Relaxed structures from a DFT study of these cases:
- F on N's site with added H near the interface of Al2O3 on GaN(0001)
- F on N's site near the interface of Al2O3 on GaN(0001)

They can include metastable forms and reference structures, such as a clean host or a free molecule. Learned potentials proposed many of the starting structures, and made any amorphous part.

A periodic cell (Al52FGa75H5N74O79, net moment 1 μB), relaxed in HSE06:
286
Lattice="11.4785 0 0 -0.4415 11.47 0 -0.3313 -0.3754 23.6772" pbc="T T T"
N 7.857 5.496 0.04
N 0.795 10.086 0.038
N 8.737 2.456 0.113
N 2.526 4.003 0.06
N 10.952 4.782 0.119
N 6.536 0.17 0.234
N 0.334 1.686 0.184
N 4.748 6.266 0.173
N 6.96 8.555 0.154
N 3.906 9.362 0.186
N 1.682 7.061 0.252
N 10.041 7.835 0.291
N 9.154 10.894 0.275
Ga 5.157 1.482 0.666
Ga 2.156 2.193 0.683
Ga 7.351 3.738 0.671
Ga 4.31 4.466 0.737
Ga 2.545 10.625 0.735
Ga 8.296 0.73 0.847
Ga 10.473 3.006 0.762
Ga 1.225 5.239 0.786
Ga 9.573 6.004 0.79
Ga 6.555 6.751 0.77
Ga 3.479 7.573 0.814
Ga 0.339 8.356 0.827
Ga 5.666 9.828 0.826
Ga 10.964 11.336 0.79
Ga 8.682 9.089 0.877
N 5.18 1.443 2.659
N 2.107 2.197 2.655
N 10.493 2.967 2.71
N 7.39 3.731 2.672
N 4.306 4.49 2.7
N 1.222 5.259 2.731
N 9.601 6.018 2.74
N 6.526 6.789 2.731
N 2.537 10.62 2.701
N 10.946 11.374 2.732
N 8.28 0.692 2.774
N 3.433 7.562 2.752
N 0.347 8.33 2.762
N 8.715 9.094 2.8
N 5.643 9.855 2.763
Ga 3.427 0.935 3.33
Ga 0.348 1.697 3.344
Ga 5.635 3.216 3.325
Ga 2.55 3.968 3.334
Ga 4.759 6.271 3.348
Ga 6.501 0.185 3.364
Ga 8.717 2.484 3.363
Ga 10.927 4.747 3.359
Ga 7.833 5.5 3.357
Ga 1.667 7.042 3.376
Ga 10.048 7.804 3.376
Ga 6.951 8.569 3.405
Ga 3.865 9.356 3.364
Ga 0.79 10.114 3.387
Ga 9.171 10.884 3.392
N 6.506 0.18 5.315
N 3.419 0.93 5.29
N 0.337 1.693 5.302
N 8.722 2.468 5.321
N 5.635 3.227 5.289
N 2.545 3.965 5.287
N 10.912 4.742 5.306
N 7.836 5.52 5.312
N 4.753 6.288 5.305
N 1.653 7.034 5.327
N 10.047 7.809 5.326
N 6.957 8.588 5.35
N 3.86 9.351 5.317
N 0.775 10.108 5.33
N 9.17 10.88 5.339
Ga 5.177 1.451 5.939
Ga 4.307 4.5 5.919
Ga 1.206 5.224 5.907
Ga 3.425 7.561 5.929
Ga 11.376 -0.084 5.975
Ga 8.276 0.68 5.958
Ga 2.095 2.191 5.955
Ga 10.492 2.959 5.959
Ga 7.394 3.741 5.95
Ga 9.6 6.027 5.956
Ga 6.52 6.797 5.955
Ga 0.327 8.324 5.954
Ga 8.736 9.092 5.976
Ga 5.625 9.87 5.959
Ga 2.537 10.625 5.958
N 1.188 5.186 7.846
N -0.095 -0.097 7.926
N 8.275 0.671 7.913
N 5.164 1.464 7.887
N 2.085 2.183 7.917
N 10.494 2.947 7.918
N 7.397 3.753 7.904
N 4.3 4.524 7.87
N 9.6 6.033 7.911
N 6.525 6.823 7.904
N 3.402 7.563 7.894
N 0.337 8.312 7.91
N 8.757 9.093 7.93
N 5.615 9.883 7.911
N 2.527 10.622 7.904
Ga 1.632 6.979 8.397
Ga 8.717 2.458 8.529
Ga 5.618 3.246 8.509
Ga 2.556 3.966 8.504
Ga 10.89 4.742 8.543
Ga 4.754 6.312 8.505
Ga 6.97 8.627 8.526
Ga 3.844 9.356 8.531
Ga 6.493 0.214 8.553
Ga 3.418 0.922 8.561
Ga 0.325 1.668 8.602
Ga 7.837 5.542 8.561
Ga 10.068 7.798 8.599
Ga 0.779 10.09 8.586
Ga 9.18 10.885 8.58
H 1.428 6.67 9.996
N 5.607 3.291 10.442
N 4.766 6.371 10.435
N 6.465 0.297 10.503
N 3.406 0.923 10.514
N 8.715 2.48 10.464
N 2.6 3.956 10.471
N 10.851 4.757 10.52
N 7.82 5.562 10.528
N 6.986 8.7 10.462
N 3.851 9.411 10.474
N 0.783 10.115 10.531
N 9.197 10.911 10.532
N 0.312 1.666 10.596
N 10.105 7.788 10.554
Ga 7.378 3.747 11.049
Ga 1.186 5.062 11.048
Ga 2.108 2.179 11.137
Ga 10.438 2.938 11.144
Ga 4.353 4.599 11.091
Ga 6.533 6.901 11.097
Ga 8.781 9.129 11.117
Ga 5.644 9.978 11.08
Ga 8.262 0.703 11.173
Ga 5.114 1.561 11.177
Ga 3.622 7.697 11.233
Ga 2.518 10.625 11.206
Ga -0.091 -0.163 11.297
Ga 9.551 6.06 11.287
Ga 0.371 8.351 11.353
F 2.371 6.361 11.949
H 8.291 0.664 12.712
O 7.293 3.364 12.864
O 0.854 4.804 12.852
O 4.789 4.839 12.929
O 6.662 7.421 12.86
O 9.102 8.977 12.941
O 5.386 10.104 12.895
O 4.676 2.03 12.961
O 1.851 2.303 12.979
O 4.087 7.689 12.981
O 10.358 2.876 13.088
O 9.079 6.134 13.15
O -0.215 10.664 13.076
O 2.572 10.8 13.084
O 0.18 7.784 13.227
Al 8.209 7.674 13.702
Al 0.525 3.326 13.763
Al 5.61 3.353 13.764
Al 8.687 2.898 13.915
Al 4.091 6.179 13.897
Al 0.853 6.262 13.867
Al 5.431 8.506 13.852
Al 4.156 10.938 13.981
Al 10.595 9.178 14.113
Al 1.144 11.085 14.317
Al 2.992 2.319 14.377
O 2.461 6.175 14.684
O 8.67 1.325 14.776
O -0.263 5.33 14.937
Al 9.405 5.746 14.936
O 7.007 8.639 14.883
O 5.564 0.548 14.994
O 4.176 3.551 15
O 4.37 9.495 15.018
O 5.1 6.857 15.145
O 9.601 7.652 15.132
O 3.124 0.677 15.169
O 0.455 0.765 15.169
O 6.715 2.997 15.209
O 8.989 4.046 15.172
O 0.701 9.57 15.242
O 9.468 10.275 15.24
O 1.464 3.062 15.276
Al 10.185 0.53 15.379
Al 7.054 1.19 15.604
O 7.569 5.972 15.716
Al 7.996 9.661 15.962
Al 6.52 7.337 16.165
Al 7.483 4.248 16.291
Al 2.516 6.535 16.423
Al 4.537 0.863 16.505
Al 0.709 2.035 16.617
O 7.254 11.098 16.565
Al 4.335 3.96 16.717
Al -0.072 5.222 16.695
Al 4.137 9.204 16.689
O 10.388 1.578 16.787
O 2.695 8.236 16.791
O 0.816 6.731 16.859
Al 0.964 8.876 16.864
O 9.778 5.863 17.02
Al 9.578 7.629 17.056
O 7.958 8.315 17.127
O 6.183 1.465 17.212
O 3.829 2.364 17.293
O 5.919 4.51 17.365
O 3.203 5.219 17.382
O 5.37 8.093 17.393
O 10.735 8.899 17.449
O 0.196 3.681 17.487
O 4.023 10.79 17.49
O 8.528 3.844 17.772
Al 9.535 2.456 18.014
Al 7.147 0.361 18.081
O 1.539 1.4 18.116
O 1.543 9.784 18.444
O 8.523 1.167 18.729
Al 9.073 5.371 18.722
Al 3.31 2.311 18.979
O 9.681 7.227 19.058
Al 5.076 7.685 19.086
Al 10.29 9.324 19.124
Al 1.558 -0.058 19.155
Al 5.893 4.632 19.187
O 5.93 10.802 19.275
O -0.613 11.041 19.287
O 10.577 2.23 19.449
Al 0.34 3.494 19.354
O 2.171 3.677 19.39
Al 2.928 5.333 19.367
O 4.647 6.011 19.399
O 3.752 8.821 19.446
O 8.706 10.136 19.4
Al 4.114 10.656 19.382
O 10.72 4.972 19.457
O 1.659 6.643 19.461
O 3.397 0.586 19.602
Al 9.89 0.52 19.68
O 4.826 3.263 19.677
O 7.533 5.2 19.709
Al 1.942 8.447 19.658
Al -0.207 6.68 19.85
Al 7.132 9.684 19.877
O 6.501 8.1 19.961
O 0.111 8.51 20.104
O 1.589 -0.304 21.121
O 6.739 2.094 21.347
O 0.536 3.625 21.3
O 3.05 5.149 21.302
O 3.986 10.623 21.335
O 9.339 0.65 21.408
O 3.41 2.277 21.543
O 5.803 4.775 21.537
O 2.042 8.637 21.479
Al 5.244 2.941 21.551
O 8.963 3.859 21.583
O 10.78 6.317 21.577
O 7.247 9.76 21.647
Al 3.159 0.449 21.667
Al 7.597 5.13 21.653
O 8.017 6.917 21.736
O 4.831 7.638 21.746
Al 2.241 3.644 21.835
O 10.03 9.266 21.755
Al 0.481 9.586 21.767
Al 8.347 2.14 21.907
Al 10.611 4.515 21.911
Al 6.633 8.071 21.896
Al 4.48 5.895 21.991
Al 3.666 9.001 22.006
Al 9.622 7.53 22.142
Al 8.772 10.486 22.13
H -0.025 1.29 22.842
H 6.24 -0.24 22.892
H 1.35 6.717 22.911
N 3.09 0.509 23.645
N 5.259 2.862 23.648

A periodic cell (Al52FGa75H5N74O79, net moment 1 μB), relaxed in HSE06:
286
Lattice="11.4785 0 0 -0.4415 11.47 0 -0.3313 -0.3754 23.6772" pbc="T T T"
N 7.857 5.495 0.041
N 0.795 10.085 0.043
N 8.736 2.454 0.116
N 2.525 4.002 0.063
N 10.951 4.78 0.119
N 6.534 0.168 0.238
N 0.333 1.683 0.19
N 4.747 6.265 0.176
N 6.959 8.555 0.157
N 3.903 9.36 0.188
N 1.68 7.06 0.255
N 10.04 7.833 0.296
N 9.154 10.893 0.282
Ga 5.154 1.481 0.67
Ga 2.155 2.192 0.689
Ga 7.349 3.737 0.673
Ga 4.308 4.465 0.742
Ga 2.544 10.623 0.743
Ga 10.472 3.004 0.766
Ga 1.224 5.237 0.791
Ga 9.572 6.002 0.795
Ga 6.554 6.749 0.774
Ga 3.476 7.571 0.82
Ga 0.338 8.354 0.834
Ga 5.662 9.825 0.832
Ga 10.964 11.334 0.8
Ga 8.294 0.728 0.852
Ga 8.681 9.087 0.884
N 5.175 1.438 2.663
N 2.103 2.193 2.661
N 10.49 2.964 2.715
N 7.386 3.727 2.674
N 4.301 4.487 2.705
N 1.219 5.255 2.735
N 9.599 6.015 2.745
N 6.521 6.786 2.734
N 2.532 10.615 2.709
N 10.945 11.368 2.741
N 8.276 0.687 2.779
N 3.428 7.558 2.756
N 0.343 8.326 2.768
N 8.711 9.089 2.808
N 5.637 9.85 2.768
Ga 3.422 0.93 3.337
Ga 5.63 3.212 3.328
Ga 2.544 3.965 3.342
Ga 6.496 0.181 3.369
Ga 0.345 1.692 3.352
Ga 8.714 2.48 3.367
Ga 10.925 4.744 3.366
Ga 7.829 5.496 3.358
Ga 4.753 6.268 3.356
Ga 1.662 7.038 3.385
Ga 10.047 7.801 3.387
Ga 6.946 8.565 3.409
Ga 3.858 9.35 3.375
Ga 0.786 10.105 3.402
Ga 9.168 10.881 3.398
N 6.499 0.173 5.32
N 3.409 0.922 5.299
N 0.331 1.684 5.31
N 8.718 2.462 5.323
N 5.629 3.218 5.291
N 2.537 3.962 5.295
N 10.91 4.737 5.312
N 7.829 5.513 5.312
N 4.744 6.283 5.312
N 1.646 7.028 5.332
N 10.045 7.804 5.338
N 3.848 9.342 5.328
N 0.767 10.093 5.347
N 9.165 10.875 5.345
N 6.949 8.583 5.353
Ga 5.169 1.443 5.943
Ga 4.301 4.492 5.921
Ga 1.203 5.228 5.927
Ga 11.372 -0.093 5.987
Ga 8.269 0.674 5.961
Ga 2.089 2.187 5.963
Ga 10.488 2.954 5.963
Ga 7.389 3.734 5.95
Ga 9.593 6.02 5.956
Ga 6.513 6.791 5.955
Ga 3.41 7.551 5.952
Ga 0.329 8.305 5.99
Ga 8.728 9.087 5.978
Ga 5.614 9.861 5.964
Ga 2.527 10.616 5.972
N -0.102 -0.107 7.941
N 8.265 0.665 7.916
N 5.153 1.452 7.89
N 2.079 2.175 7.925
N 10.487 2.938 7.922
N 7.39 3.741 7.904
N 4.299 4.51 7.87
N 1.179 5.177 7.868
N 9.586 6.022 7.907
N 6.521 6.814 7.904
N 3.394 7.551 7.912
N 0.336 8.284 7.945
N 8.739 9.092 7.93
N 5.599 9.876 7.918
N 2.51 10.61 7.923
Ga 8.713 2.45 8.531
Ga 5.613 3.232 8.508
Ga 2.555 3.96 8.513
Ga 10.88 4.737 8.542
Ga 4.749 6.297 8.498
Ga 6.953 8.619 8.524
Ga 3.827 9.34 8.536
Ga 6.483 0.205 8.55
Ga 3.407 0.911 8.569
Ga 0.32 1.663 8.607
Ga 7.828 5.529 8.557
Ga 1.637 6.948 8.561
Ga 10.045 7.789 8.588
Ga 0.763 10.071 8.609
Ga 9.169 10.88 8.584
N 5.615 3.264 10.441
N 4.812 6.325 10.43
H 1.286 7.531 10.385
N 6.453 0.284 10.5
N 3.395 0.902 10.525
N 8.721 2.472 10.468
N 2.625 3.926 10.481
N 10.854 4.769 10.518
N 7.821 5.538 10.526
N 9.998 7.79 10.54
N 6.945 8.694 10.462
N 3.81 9.376 10.49
N 9.179 10.912 10.539
N 0.308 1.669 10.602
N 0.747 10.117 10.57
Ga 7.379 3.729 11.048
Ga 1.222 5.101 10.973
Ga 10.444 2.951 11.144
Ga 4.367 4.566 11.09
Ga 6.559 6.881 11.101
Ga 8.724 9.143 11.12
Ga 5.613 9.975 11.075
Ga 8.248 0.702 11.175
Ga 5.106 1.544 11.178
Ga 2.106 2.172 11.152
Ga 3.72 7.651 11.214
Ga 2.494 10.614 11.221
Ga -0.114 -0.141 11.313
Ga 9.539 6.043 11.281
Ga 0.217 8.376 11.292
F 2.34 6.485 11.886
H 8.267 0.663 12.715
O 0.909 4.839 12.798
O 7.301 3.359 12.867
O 4.8 4.83 12.928
O 6.678 7.42 12.863
O 9.102 8.986 12.939
O 5.377 10.111 12.893
O 4.684 2.013 12.964
O 1.847 2.317 12.989
O 4.116 7.675 12.978
O 10.373 2.91 13.087
O 9.092 6.136 13.148
O 0.203 7.816 13.137
O -0.236 10.702 13.099
O 2.563 10.787 13.096
Al 8.223 7.674 13.705
Al 5.617 3.339 13.765
Al 0.537 3.396 13.756
Al 0.879 6.294 13.809
Al 5.443 8.519 13.85
Al 8.703 2.903 13.911
Al 4.121 6.171 13.902
Al 4.151 10.953 13.989
Al 10.593 9.198 14.106
Al 1.145 11.084 14.325
Al 2.983 2.324 14.386
O 2.475 6.195 14.654
O 8.687 1.33 14.774
O -0.228 5.325 14.889
Al 9.426 5.747 14.93
O 7.014 8.644 14.883
O 5.581 0.547 15
O 4.18 3.551 14.998
O 4.378 9.498 15.017
O 9.629 7.656 15.117
O 0.48 0.748 15.216
O 3.143 0.677 15.164
O 6.724 3 15.212
O 9.001 4.051 15.168
O 5.105 6.848 15.164
O 0.703 9.547 15.223
O 9.473 10.281 15.246
O 1.461 3.075 15.274
Al 10.202 0.535 15.386
Al 7.07 1.194 15.607
O 7.584 5.981 15.712
Al 8.003 9.666 15.966
Al 6.531 7.341 16.169
Al 7.491 4.256 16.286
Al 2.54 6.546 16.398
Al 4.554 0.87 16.507
Al 0.715 2.045 16.623
O 7.265 11.103 16.572
Al 4.343 3.966 16.714
Al -0.04 5.224 16.661
Al 4.15 9.213 16.691
O 10.391 1.596 16.787
O 0.832 6.745 16.82
O 2.71 8.244 16.786
Al 0.971 8.859 16.852
O 9.808 5.859 16.989
Al 9.592 7.624 17.052
O 7.973 8.312 17.119
O 6.196 1.472 17.215
O 3.837 2.368 17.291
O 5.927 4.516 17.362
O 3.207 5.227 17.366
O 5.384 8.105 17.396
O 10.744 8.899 17.442
O 0.214 3.696 17.482
O 4.035 10.797 17.492
O 8.535 3.853 17.766
Al 9.534 2.463 18.017
Al 7.153 0.365 18.087
O 1.549 1.415 18.125
O 1.542 9.785 18.437
O 8.528 1.173 18.735
Al 9.082 5.372 18.714
Al 3.308 2.313 18.976
O 9.682 7.21 19.033
Al 5.079 7.69 19.087
Al 10.304 9.343 19.11
Al 1.568 -0.054 19.153
Al 5.897 4.635 19.187
O 5.938 10.804 19.28
O -0.607 11.055 19.277
O 10.583 2.238 19.446
Al 0.347 3.501 19.351
O 2.177 3.687 19.384
Al 2.929 5.341 19.364
O 4.648 6.014 19.391
O 1.655 6.648 19.449
O 3.753 8.824 19.444
O 8.715 10.136 19.397
Al 4.121 10.659 19.387
O 10.722 4.97 19.459
O 3.402 0.587 19.602
Al 9.897 0.53 19.684
O 4.83 3.264 19.675
O 7.539 5.2 19.707
Al 1.941 8.452 19.654
Al -0.21 6.681 19.847
Al 7.142 9.685 19.88
O 6.504 8.103 19.963
O 0.104 8.511 20.097
O 1.59 -0.306 21.12
O 6.74 2.094 21.348
O 0.541 3.629 21.298
O 3.05 5.155 21.301
O 3.985 10.622 21.338
O 9.345 0.651 21.411
O 3.41 2.279 21.543
O 5.804 4.778 21.535
O 2.039 8.637 21.475
Al 5.245 2.942 21.55
O 8.964 3.858 21.585
O 10.778 6.32 21.575
O 7.255 9.761 21.649
Al 3.159 0.45 21.671
Al 7.6 5.131 21.652
O 8.019 6.919 21.737
O 4.831 7.639 21.746
Al 2.244 3.647 21.839
O 10.035 9.268 21.762
Al 0.481 9.587 21.772
Al 8.348 2.141 21.912
Al 10.612 4.515 21.91
Al 6.634 8.073 21.9
Al 4.48 5.896 21.996
Al 3.663 8.999 22.01
Al 9.623 7.532 22.149
Al 8.777 10.488 22.138
H -0.026 1.285 22.849
H 6.239 -0.242 22.897
H 1.348 6.716 22.915
N 3.088 0.507 23.648
N 5.258 2.861 23.65

A periodic cell (Al52FGa75H5N74O79, charge -1), relaxed in HSE06:
286
Lattice="11.4785 0 0 -0.4415 11.47 0 -0.3313 -0.3754 23.6772" pbc="T T T"
N 7.855 5.493 0.038
N 0.791 10.083 0.032
N 8.735 2.453 0.109
N 2.524 4.002 0.056
N 10.949 4.779 0.111
N 6.535 0.167 0.23
N 0.332 1.681 0.177
N 4.745 6.265 0.169
N 1.681 7.06 0.248
N 6.959 8.553 0.15
N 3.905 9.362 0.181
N 10.038 7.832 0.289
N 9.149 10.889 0.27
Ga 5.155 1.479 0.664
Ga 2.155 2.19 0.678
Ga 7.35 3.735 0.67
Ga 4.308 4.465 0.734
Ga 2.543 10.623 0.732
Ga 8.296 0.726 0.846
Ga 10.472 3.003 0.756
Ga 1.222 5.236 0.781
Ga 9.572 6.001 0.788
Ga 6.553 6.749 0.769
Ga 3.478 7.572 0.812
Ga 0.337 8.352 0.824
Ga 5.665 9.824 0.825
Ga 10.961 11.331 0.786
Ga 8.68 9.085 0.878
N 2.111 2.191 2.647
N 5.185 1.439 2.653
N 10.496 2.961 2.702
N 7.394 3.728 2.667
N 4.31 4.487 2.694
N 1.224 5.254 2.725
N 9.604 6.014 2.736
N 6.529 6.786 2.726
N 3.436 7.559 2.747
N 2.541 10.616 2.696
N 10.951 11.366 2.727
N 8.285 0.685 2.771
N 0.351 8.325 2.758
N 8.72 9.088 2.799
N 5.648 9.85 2.76
Ga 3.433 0.93 3.329
Ga 0.352 1.69 3.34
Ga 5.638 3.213 3.326
Ga 2.555 3.963 3.328
Ga 4.763 6.269 3.349
Ga 6.505 0.181 3.366
Ga 8.72 2.479 3.362
Ga 10.928 4.741 3.356
Ga 7.836 5.497 3.359
Ga 1.671 7.038 3.376
Ga 10.054 7.799 3.38
Ga 6.957 8.564 3.409
Ga 3.87 9.352 3.366
Ga 0.796 10.108 3.391
Ga 9.177 10.878 3.396
N 6.516 0.176 5.311
N 3.431 0.924 5.284
N 0.346 1.682 5.292
N 8.728 2.461 5.313
N 5.643 3.224 5.283
N 2.556 3.956 5.274
N 10.915 4.732 5.297
N 7.844 5.517 5.308
N 4.76 6.287 5.3
N 1.663 7.026 5.323
N 10.064 7.801 5.327
N 6.971 8.581 5.349
N 3.872 9.346 5.314
N 0.788 10.098 5.331
N 9.184 10.871 5.339
Ga 5.189 1.449 5.945
Ga 4.315 4.5 5.922
Ga 1.213 5.209 5.893
Ga 3.436 7.559 5.937
Ga 11.391 -0.093 5.984
Ga 8.288 0.672 5.961
Ga 2.105 2.183 5.951
Ga 10.5 2.946 5.957
Ga 7.404 3.738 5.954
Ga 9.607 6.022 5.964
Ga 6.526 6.792 5.966
Ga 0.343 8.315 5.968
Ga 8.752 9.081 5.988
Ga 5.639 9.864 5.965
Ga 2.551 10.62 5.967
N 1.191 5.161 7.82
N -0.069 -0.111 7.93
N 8.296 0.66 7.907
N 5.183 1.466 7.887
N 2.095 2.172 7.901
N 10.504 2.924 7.906
N 7.411 3.752 7.899
N 4.306 4.53 7.861
N 9.611 6.028 7.91
N 6.529 6.819 7.906
N 3.405 7.568 7.895
N 0.373 8.297 7.93
N 8.791 9.075 7.935
N 5.641 9.877 7.904
N 2.549 10.625 7.903
Ga 1.652 6.94 8.372
Ga 8.725 2.45 8.533
Ga 5.627 3.259 8.517
Ga 2.568 3.95 8.502
Ga 10.89 4.719 8.536
Ga 4.751 6.32 8.541
Ga 6.995 8.62 8.536
Ga 6.513 0.209 8.557
Ga 3.433 0.928 8.567
Ga 0.344 1.658 8.612
Ga 7.843 5.544 8.577
Ga 10.107 7.78 8.633
Ga 3.87 9.364 8.56
Ga 0.812 10.086 8.615
Ga 9.204 10.873 8.584
H 1.46 6.402 9.982
N 5.614 3.33 10.435
N 2.604 3.93 10.444
N 4.69 6.441 10.445
N 6.504 0.303 10.495
N 3.428 0.966 10.514
N 8.717 2.471 10.46
N 10.832 4.71 10.488
N 7.814 5.586 10.536
N 7.045 8.697 10.46
N 3.916 9.476 10.472
N 9.235 10.896 10.527
N 0.332 1.656 10.606
N 10.242 7.768 10.58
N 0.836 10.125 10.552
Ga 1.187 5.048 11.008
Ga 10.441 2.921 11.136
Ga 7.385 3.762 11.056
Ga 4.341 4.656 11.121
Ga 6.468 6.923 11.094
Ga 8.867 9.096 11.104
Ga 5.682 9.968 11.07
Ga 8.291 0.689 11.17
Ga 5.157 1.585 11.157
Ga 2.122 2.2 11.161
Ga 2.577 10.673 11.195
Ga -0.054 -0.18 11.296
Ga 9.579 6.057 11.274
Ga 3.308 7.78 11.255
Ga 0.68 8.304 11.376
F 2.818 5.825 12.253
H 8.365 0.649 12.708
O 0.692 4.972 12.786
O 6.662 7.441 12.849
O 4.765 1.984 12.935
O 7.33 3.331 12.862
O 4.956 4.838 12.938
O 4.061 7.755 12.934
O 9.118 8.994 12.944
O 5.451 10.12 12.894
O 1.839 2.481 12.997
O 10.357 2.909 13.088
O 9.078 6.141 13.145
O -0.2 10.721 13.101
O 2.597 10.865 13.097
O 0.203 7.86 13.266
Al 5.62 3.341 13.742
Al 8.21 7.689 13.68
Al 0.462 3.504 13.778
Al 4.011 6.18 13.752
Al 5.409 8.49 13.821
Al 8.705 2.89 13.903
Al 0.806 6.333 13.908
Al 4.215 10.947 13.922
Al 10.612 9.228 14.08
Al 1.159 11.134 14.346
Al 2.872 2.396 14.462
O 2.419 6.195 14.691
O 8.648 1.329 14.786
O -0.285 5.28 14.93
Al 9.367 5.739 14.92
O 6.994 8.629 14.879
O 5.52 0.554 15.013
O 4.13 3.563 14.985
O 4.362 9.515 14.993
O 5.043 6.858 15.074
O 9.591 7.626 15.134
O 0.43 0.787 15.2
O 3.036 0.763 15.224
O 6.672 3 15.226
O 8.965 4.037 15.178
O 9.455 10.272 15.247
O 1.373 3.13 15.307
O 0.709 9.621 15.265
Al 10.162 0.53 15.387
Al 7.02 1.201 15.604
O 7.545 5.962 15.721
Al 7.972 9.657 15.958
Al 6.462 7.314 16.107
Al 7.46 4.243 16.291
Al 2.509 6.544 16.411
Al 4.489 0.878 16.496
Al 0.659 2.036 16.629
O 7.228 11.099 16.558
Al 4.322 3.98 16.695
Al -0.09 5.207 16.696
Al 4.119 9.211 16.654
O 10.347 1.565 16.812
O 0.804 6.707 16.844
O 2.675 8.246 16.8
Al 0.96 8.912 16.868
O 9.768 5.865 17.041
Al 9.563 7.633 17.022
O 7.951 8.324 17.131
O 6.151 1.465 17.22
O 3.809 2.392 17.298
O 5.9 4.52 17.366
O 3.193 5.233 17.386
O 5.345 8.082 17.362
O 0.143 3.674 17.516
O 10.735 8.883 17.455
O 3.993 10.791 17.477
O 8.503 3.848 17.782
Al 9.504 2.458 18.032
Al 7.122 0.359 18.073
O 1.505 1.415 18.134
O 1.536 9.8 18.455
O 8.491 1.163 18.742
Al 9.059 5.38 18.728
Al 3.3 2.324 18.983
O 9.672 7.236 19.088
Al 5.065 7.685 19.059
Al 10.267 9.3 19.126
Al 1.534 -0.049 19.163
Al 5.879 4.636 19.183
O 5.908 10.791 19.262
O -0.633 11.027 19.29
Al 0.319 3.481 19.366
O 2.155 3.685 19.394
Al 2.914 5.34 19.355
O 4.635 6.014 19.403
O 3.743 8.816 19.442
O 8.689 10.132 19.403
Al 4.09 10.654 19.361
O 10.547 2.222 19.468
O 10.697 4.966 19.494
O 1.644 6.646 19.459
O 3.384 0.595 19.598
Al 9.866 0.506 19.676
O 4.818 3.267 19.684
O 7.517 5.203 19.715
Al 1.934 8.45 19.655
Al -0.216 6.681 19.858
O 6.485 8.094 19.95
Al 7.113 9.678 19.865
O 0.108 8.514 20.11
O 1.577 -0.298 21.122
O 6.732 2.092 21.348
O 0.528 3.611 21.305
O 3.037 5.155 21.301
O 3.974 10.624 21.325
O 9.324 0.641 21.408
O 3.403 2.279 21.542
O 5.793 4.775 21.543
O 2.038 8.64 21.476
Al 5.238 2.943 21.552
O 8.952 3.857 21.584
O 10.785 6.322 21.59
O 7.231 9.756 21.638
Al 3.153 0.45 21.66
Al 7.588 5.128 21.653
O 8.01 6.916 21.734
O 4.825 7.639 21.749
Al 2.235 3.646 21.831
O 10.018 9.263 21.753
Al 0.473 9.585 21.76
Al 8.341 2.137 21.904
Al 10.602 4.516 21.898
Al 6.623 8.067 21.89
Al 4.47 5.897 21.986
Al 3.662 9.003 22.001
Al 9.615 7.529 22.141
Al 8.757 10.479 22.126
H -0.025 1.284 22.836
H 6.24 -0.243 22.888
H 1.348 6.715 22.907
N 3.089 0.506 23.639
N 5.257 2.86 23.645
